{"compound": "Ca4Se3O", "space_group": "#221", "method": "DFT-LDA", "remark": "doubtful: the cell and its end members may not have kept one structure", "CaO–CaSe mixing energy (Fm-3m endmembers as reference) [meV per atom]": 275.6}